* zinc-blende InP in F4̄3m, #216, antisite P on the In sublattice adjacent to a N-for-P substitution (P_In–N_P), charge 0, C3v symmetry, local vibrational mode: the 4th highest of 7 found about its light atoms, mostly of atoms other than the defect's N and P, 2-fold degenerate, in a phonon gap: r²SCAN (remark: further local modes may be missing) fraction of the mode's kinetic energy on one P atom 2.28 Å from the defect P (largest among 3 such atoms) 0.18, fraction of the mode's kinetic energy on one P atom 2.28 Å from the defect P (2nd largest among 3 such atoms) 0.17, weight in the mode's kinetic energy distribution (KED) of a single P at 2.28 Å from the defect P, 3rd highest of 3 such atoms 0.15, kinetic energy distribution (KED) fraction for one phosphorus atom in the vicinity of the defect 0.07, proportion of the vibrational mode's kinetic energy localised on the phosphorus of the defect 0.04
* HfZrO4 in P21, K on Hf's site, an ordered alloy: r²SCAN d_min(K–O), q = +2 2.42 Å, magnitude of the K displacement from its lattice site for defect charge +2 0.41 Å, d_min(K–O), q = +1 2.38 Å, magnitude of the K displacement from its lattice site for defect charge +1 0.42 Å, d_min(K–O), q = -1 2.39 Å, magnitude of the K displacement from its lattice site for defect charge -1 0.40 Å
* gas-phase silylation reaction VOCl₃ + Si₂Cl₆ → VO(SiCl₃)Cl₂ + SiCl₄: ωB97X-D3(BJ) new Si–Cl bond length in the second product 2.02 Å, Si–Cl Mayer bond order in the second product (new bond) 1.25, Hirshfeld charge on Si in the second product 0.34 e
* wurtzite AlN, Al vacancy adjacent to a Ga-for-Al substitution (V_Al–Ga_Al), charge -2, spin 1/2, about Cs symmetry, nucleus: Al with 4 N at 1.86 to 1.90 Å, 1.86 Å from the atom with the most spin, mean of 2 alike: HSE (remark: the isotropic part lacks core polarization) smallest-magnitude principal value of the ²⁷Al hyperfine tensor -26.5 MHz, aluminum-27 A-tensor principal value ranked second by magnitude -30.0 MHz, largest-magnitude principal component of A(²⁷Al) -30.7 MHz
* the reactant complex of the gas-phase protolysis Nb(NH2)3F2 + NH3 → Nb(NH2)4F + HF, singlet: ωB97M-V//ωB97X-D3(BJ) (remark: not checked against measurements) relative enthalpy at 298 K (vs. separated reactants) -55.4 kJ mol⁻¹
* diffusion of the interstitial H along the coincidence interface of Pnma NiSi(010) with two sheets of graphene, surface cell ratio 4:21, relative rotation 12.6°, residual graphene strain 2.4% / 1%: r²SCAN+rVV10 (remark: the same calculation in r2SCAN missed its lab check; an idealized interface) point-defect segregation energy from bulk NiSi (negative if exothermic) -1.58 eV
* Ni(CO)4 adsorbed on Al/Ni-terminated NiAl(110) precovered with 4.3 C2H5 per nm², 0.94 nm² cell: RPBE//rev-vdW-DF2 (remark: the same calculation in rev-vdW-DF2 missed its lab check on clean surfaces; the layer rearranges into a higher form than its reference, and a lower one may exist) binding energy to the surface (negative if bound) 1.53 eV, weakening of adsorption relative to the clean surface (positive if weaker) 1.93 eV
* ZnO (space group P63mc) with 1.39% La occupancy of the Zn sites (5.9×10²⁰ La atoms per cm³), periodic dopants in charge state q = 0, undoped lattice parameters from r2SCAN: r²SCAN (remark: not checked against measurements) spin-orbit-induced change in the band-filling energy E_F − E_c of the undoped host at equivalent rigid-band electron doping 0.000 eV
* H_i in a-In-Ga-Zn-O (In:Ga:Zn = 1:4:1): HSE06 + transition-state theory with r²SCAN prefactors (remark: a learned potential made the glass; the activation energy is too high, to judge by measurements) SD over samples of the activation energy for defect diffusion (charge +1, 100–400 °C) 0.13 eV
* otherwise H-terminated Ge(001)-(2×1), reaction GeH3SiH3(g) → GeH3* + SiH3* (dissociative adsorption) at the two atoms of one dimer (bare Ge and bare Ge), slab model with a 2.56 nm² lateral cell: r²SCAN+rVV10 new Ge-Ge bond length in the product 2.42 Å, Si-Ge bond length of the newly formed bond in the product 2.37 Å
* 4H-SiC in P63mc, B on Si's site next to O on C's site, 4H polytype, charge 0, Cs symmetry, atom: the defect's O, with 3 Si as neighbours: r²SCAN highest single-atom vibrational wavenumber with all other atoms frozen 500 cm-1, ν̃_E (intermediate-stiffness axis, all other atoms fixed) 488 cm-1, lowest vibrational wavenumber from the single-atom partial Hessian (all other atoms frozen) 389 cm-1
* dissociation of adsorbed CH₃CH₂OH to adsorbed CH₂CH₂OH and H on Rh(111) with 1.9 preadsorbed acetylacetonate ligands per nm², 1.57 nm² cell, acac: acetylacetonate: rev-vdW-DF2 (remark: not checked against measurements) reaction energy at infinite separation of the adsorbed species -0.01 eV
* hexagonal La2O3 in P-3m1, Al on La's site next to interstitial H, charge 0, spin 1/2, about C1 symmetry, nucleus: La with 7 O at 2.33 to 2.80 Å and 1 H at 2.69 Å, with the most spin: PBEsol on HSE06 geometries (remark: this charge is never the stable one; the cell is far too small for this state; the isotropic part lacks core polarization) isotropic HFCC for lanthanum-139 56.1 MHz, ¹³⁹La dipolar hyperfine term A_dip (A∥ = A_iso + 2A_dip) 10.3 MHz
* in-plane B diffusion in the Σ5 (210)/[001] symmetric tilt GB of BCC Mo: GGA-PBEsol (remark: the same calculation in r2SCAN missed its lab check; may depend on the cell's width) energy of B in the interstitial position above its ground-state configuration there 0.06 eV
* the reaction SiH3CH3* → CH3* + SiH3* on Si-terminated MnP-type RhSi(011) (axes b < a < c) precovered with 10.1 F per nm², 1.58 nm² cell: rev-vdW-DF2 (remark: this method missed its lab check on clean surfaces' barriers; the surface itself rearranges; the layer rearranges into a lower form than its reference; the layer has a lower arrangement that the search missed; the saddle has no imaginary mode on a rigid slab; counts from the reactant's rearranged layer; the top may be too high, as its layer is in a higher form than the reactant's; may include a further rebuilding of the surface) activation barrier relative to the adsorbed reactant 1.73 eV
* hydrogenated amorphous silicon, with 10% H (modelled as H12Si108), reaction Si-H + NH3 → Si-NH2 + H2 of one molecule with one Si-H bond, at one 1.5 Å bond picked as typical, with the attacked Si bonded to H at 1.50, Si at 2.33, Si at 2.35 and Si at 2.48 Å, and the leaving H to 1 Si: rev-vdW-DF2 on r²SCAN+rVV10 geometries (remark: the same calculation in r2SCAN+rVV10 missed its lab check on reaction energies; a learned potential made the glass; some cells of the glass have a lower form) net reaction energy (zero at infinitely separated molecule and glass, byproduct evolved as free gas, exothermic negative) -0.08 eV
* a-InGaZnO₄ (cooling rate 3 K/ps), Ga atom (bonded to 4 O; 3.88 Å from the defect) at an O vacancy with one H 2.3 Å away (charge -1; as H on metal; the missing O was bonded to 2 In and 1 Ga; the metals nearest to the vacant site are Ga at 1.4 Å, In at 1.8 Å, In at 2.2 Å, Ga at 3.3 Å and Zn at 3.5 Å): r²SCAN (remark: such values missed their lab check; a learned potential made the glass; metals trap two of the electrons, and in HSE06 such forms are almost never as stable as charge +1) gallium-71 quadrupolar coupling C_Q -13.6 MHz, asymmetry parameter η of the electric field gradient tensor 0.72
* reaction HfCp2Cl2(g) + SiCl4(g) + 8 H2(g) → HfSi(s) + 5 C2H4(g) + 6 HCl(g): RPBE//rev-vdW-DF2 (remark: this method missed its lab check, putting depositions too far uphill) reaction energy without zero-point or thermal corrections 4.84 eV, reaction free energy at 200 °C with each gas at 1 bar 3.76 eV, reaction free energy at 300 °C with each gas at 1 bar 3.40 eV, reaction free energy at 400 °C with each gas at 1 bar 3.06 eV
* amorphous Ga-Zn oxide (Ga:Zn = 1:5), O atom (bonded to 1 Ga and 2 Zn; 2.71 Å from the defect) at an O vacancy with one H 2.3 Å away (charge -1; as H on metal; the missing O was bonded to 2 Ga and 1 Zn; the metals nearest to the vacant site are Ga at 1.6 Å, Ga at 1.8 Å, Zn at 2.5 Å, Zn at 2.9 Å and Zn at 3.3 Å): LAK on r²SCAN geometries (remark: such values missed their lab check; a learned potential made the glass; metals trap two of the electrons, and in HSE06 such forms are almost never as stable as charge +1) ¹⁷O quadrupole coupling C_Q (eQV_zz/h) 5.09 MHz
* α-Al₂O₃ in R3̄c, #167, Zr-for-Al substitution adjacent to a C-for-Al substitution (Zr_Al–C_Al), charge -1, spin 1/2, about C1 symmetry, nucleus: Zr with 7 O at 1.91 to 2.82 Å and 1 C at 2.24 Å, part of the defect, 2.24 Å from the atom with the most spin: HSE (remark: this charge is never the stable one) ⁹¹Zr quadrupole coupling constant C_Q -64.2 MHz, η_Q 0.43, Voronoi spin population of the atom 0.082 electrons, s-orbital spin population in the atom's PAW sphere 0.010 electrons, l = 1 component of the spin population in the atom's PAW sphere 0.003 electrons, d-projected spin magnetization within the atom's PAW sphere 0.063 electrons
* surface reaction Si₃H₈* → SiH₃SiH₂SiH₂* + H* on CsCl-type RuSi (110), Ru/Si-terminated, carrying 7.2 Cl per nm² beforehand, slab area 0.97 × 10⁻¹⁴ cm² per cell: harmonic transition-state theory on optB88-vdW//rev-vdW-DF2 (remark: the same calculation in rev-vdW-DF2 missed its lab check on clean surfaces' barriers; the barrier may be too high, as the path starts above the reactants' lowest state; the saddle has no imaginary mode on a rigid slab; the surface itself rearranges; the layer rearranges into a higher form than its reference, and a lower one may exist; any barrier to entering the layer is left out; the saddle is mainly another motion than the bond's breaking) log10(s_r) at 300 °C, with s_r the reactive sticking coefficient without blocking by the layer 0.0
* aminated monoclinic HfO2(001), with 3.8 bridging NH2 and 3.8 bridging OH per nm², O atom (bonded to O, and to N of the surface) of intact adsorbed O3, coverage 0.95 per nm²: HSE06 ΔSCF on r²SCAN+rVV10 geometries (remark: not checked against measurements; the surface is metastable, as it has a lower form; at best metastable, as a reacted form is lower; a bond of the surface opens; less sure, as electrons probably drifted into a level that the hole pulls down) chemical shift ΔE_b of the oxygen 1s binding energy relative to oxygen bonded to oxygen in O₃ vapour -3.12 eV
* aqueous complexation of [Mo(H₂O)₆]³⁺ with the dianion C₂O₄²⁻ yielding [Mo(C₂O₄)(H₂O)₄]⁺ plus 2 H₂O, ligand, in any protonation state: oxalate: r²SCAN-D4/SMD//B3LYP-D4 with no outer waters (remark: the same calculation in ωB97M-V/SMD missed its lab check; the method's mean absolute error on like measurements is 10.1 log units) log K for binding at 25 °C 25.4
* pristine RuAl(110), ordered monolayer of the alkyne C14H26 (R-C≡CH → RCC* + ½ H2, R = dodecyl): optB88-vdW on rev-vdW-DF2 geometries (remark: not checked against measurements; r2SCAN+rVV10's magnetism here may be an artefact; a small difference, which magnifies errors) grafting energy per additional molecule between grafting densities of 3.19 and 3.99 nm⁻² (negative = favourable) -4.0 eV, grafting energy per additional molecule between grafting densities of 3.99 and 5.32 nm⁻² (negative = favourable) -2.4 eV
* Si2N2O in Cmc21, C on N's site next to C on N's site, charge -1, spin 1/2, about C1 symmetry, nucleus: C with 3 Si at 1.78 to 1.80 Å, part of the defect and with the most spin: HSE ¹³C hyperfine A-tensor eigenvalue closest to zero -11.5 MHz, ¹³C hyperfine principal value A_2 (intermediate in magnitude) -11.8 MHz, ¹³C hyperfine tensor eigenvalue with the largest absolute value 158 MHz, core polarisation term of the ¹³C isotropic HFCC -64.7 MHz
* reaction Ru(hfac)2(CO)2* → Ru(hfac)2(CO)* + CO* on Ru(0001) precovered with 23.9 B per nm², 1.59 nm² cell, hfac: hexafluoroacetylacetonate: harmonic transition-state theory on optB88-vdW//rev-vdW-DF2 (remark: the same calculation in rev-vdW-DF2 missed its lab check on clean surfaces' barriers; the barrier may be too high, as the path starts above the reactants' lowest state; the search may have missed a lower arrangement of the layer; may be too fast, as any rise to the separated fragments isn't counted) log10(k_f/s⁻¹) at 200 °C -2.1, log10(k_f/s⁻¹) at 300 °C 0.6, log10(k_f/s⁻¹) at 400 °C 2.4, log10 γ at 300 °C, γ = reaction probability per gas-surface collision -7.8
* a free-standing (001) film of 6 cation layers cut from antipolar orthorhombic (Pbca) ZrO2, indexed on a 10.1 × 5.3 × 5.1 Å cell, with 2 × (O replaced by 2 F) on each face per 53 Å² cell: r²SCAN+rVV10 (remark: not checked against measurements; the k-mesh can miss a band edge) E_vac − E_CBM(bulk) averaged over both faces 4.06 eV
* substitutional O on the site of a threefold N with three Ga neighbours, near an interface of Si₃N₄ on polar GaN, d = 1.0 Å into GaN, interface 2: N-polar GaN(0001̄)/Si₃N₄: HSE (remark: one site in one model) shortest bond distance from the O atom, to a neighbouring Ga, charge state 0 1.890 Å
* zinc-blende GaAs, N-for-As substitution adjacent to antisite Ga on the As sublattice (N_As–Ga_As), charge -1, Cs symmetry, local vibrational mode: the highest of 3: HSE06 at r²SCAN's lattice (remark: the cell may be too small) harmonic vibrational frequency (64-site supercell, single k-point) 495 cm-1
* CH₂CHCH₂ + O → CH₂CHCH + OH reaction with all species adsorbed on Pt(111): r²SCAN+rVV10//rev-vdW-DF2 (remark: the same calculation in rev-vdW-DF2 missed its lab check) activation barrier with respect to the separately adsorbed reactants 1.68 eV
* amorphous SiO₂ with 4.1 × 10¹⁴ OH groups/cm², reaction O-H* + (O)2Ta(NMe2)3* → (O)3Ta(NMe2)2* + HNMe2 (later ligand exchange; following O-H* + Ta(NMe2)5 → O-Ta(NMe2)4* + HNMe2 and then O-H* + O-Ta(NMe2)4* → (O)2Ta(NMe2)3* + HNMe2; the grafted Ta is bonded to two O of the surface), simulation box cross-sectional area: 1.45 nm2: HSE06-D3(BJ)//r²SCAN+rVV10 (remark: one patch of a glass that a learned potential made) calculated thin-slab E_g including surface states prior to reaction 4.80 eV, slab HOMO energy vs. vacuum before reaction -6.05 eV, lowest unoccupied eigenvalue of the slab prior to the step (E_vac = 0) -1.24 eV, calculated transition-state bandgap of the thin slab with surface states included 4.26 eV, calculated thin-slab E_g including surface states after reaction and desorption of any gaseous byproduct 4.86 eV, vacuum-referenced highest occupied level of the reacted slab once any volatile product has desorbed -6.35 eV
* aqueous-phase scission of the Si-O linkage by F⁻ in the Si(CH₃)(OH)₂-OSiH₃ cluster representing a low-κ organosilicate dielectric, no additional explicit waters, 1 M etchant, associative pathway: DLPNO-CCSD(T)/CBS//B3LYP-D4 plus ωB97M-V/SMD solvation (remark: this method missed its lab check; the change with temperature is unreliable; with so few waters the barrier may be far off) log10 of the reaction rate per bond in 1/s from the Eyring equation at 80 °C with 1 M etchant 8.1